Calculations on interstitial Si in zinc-blende CdS [F-43m] with DD-RSH-CAM yield a r_min(Si–S), charge state q = 0 of 2.05 Å.
With HSE06, we obtain for a Si interstitial defect (Si_{i}) in rhombohedral MoS2 a r_min(Si–S), charge state q = 0 of 2.17 Å.